Calculated properties

We ran r²SCAN on Sr8Fe3N8 (C2/m) and found that its ⟨q_Bader⟩(Sr) is 1.43 e, its ⟨q_Bader⟩(Fe) is 0.55 e and its ⟨q_Bader⟩(N) is -1.63 e.

We ran r²SCAN on Rh2InSn2 (Pmmn) and found that its N(EF) is 0.42 per eV per atom.

When BaIn2Ga (Amm2) is calculated with r²SCAN, the plasma frequency is 3.64 eV, the rms Fermi velocity ⟨v_F²⟩^(1/2) is 5.84 ×10⁵ m/s, the resistivity–mean free path product (ρλ) is 23.6 ×10⁻¹⁶ Ω m², the minimum plasma energy ħω_p is 3.25 eV, the maximum plasma frequency is 3.83 eV and the ρλ along the most favorable axis is 21.1 ×10⁻¹⁶ Ω m².

When NbW5Mo6 (Immm) is calculated with r²SCAN, the DOS at the Fermi level (SOC included) is 0.43 per eV per atom.

We ran r²SCAN on CaLu2O4 (Fd-3m) and found that its elastic constant C11 is 176 GPa, its elastic constant C12 is 107 GPa and its elastic constant C44 is 67.9 GPa.

When YCuAuIn (F-43m) is calculated with r²SCAN, the yttrium 4d occupation number per atom is 2.4, the mean energy of the filled yttrium 4d states measured from the Fermi level is -2.62 eV, the copper 3d occupation number per atom is 9.8, the mean energy of the filled copper 3d states measured from the Fermi level is -2.85 eV, the gold 5d occupation number per atom is 9.6 and the mean energy of the filled gold 5d states measured from the Fermi level is -5.06 eV.

When RhZn3 (I4/mmm) is calculated with r²SCAN, the Rh-site Vzz is -4.05 ×10²¹ V/m² and the η of the EFG at Rh is 0.00.

When CrFeNi (I4mm) is calculated with r²SCAN, the first-neighbor distance r(Cr–Fe) is 2.50 Å and the first-neighbor distance r(Cr–Ni) is 2.50 Å.

When NiV5(PO4)6 (P1) is calculated with r2SCAN+U, the compression modulus is 142 GPa.

When SrNi5Ge3 (Cmcm) is calculated with r²SCAN, the ε″ (interband, 3 eV) is 8.1 and the ε″ (interband, 5 eV) is 6.3.

When Y2Te3 (R-3) is calculated with r2SCAN+rVV10, the hydrostatic pressure coefficient of the energy gap is -102 meV/GPa, the calculated dE_g/d ln V is 3.57 eV, the calculated dE_g^dir/d ln V is 3.63 eV and the bulk modulus −V(∂P/∂V) is 35.1 GPa.

When ErMnNi4 (F-43m) is calculated with r²SCAN, the ε″ (interband, 0.5 eV) is 66, the ε″ (interband, 0.75 eV) is 60, the ε″ (interband, 1 eV) is 62, the ε″ (interband, 1.25 eV) is 39, the ε″ (interband, 1.5 eV) is 37 and the ε″ (interband, 2 eV) is 22.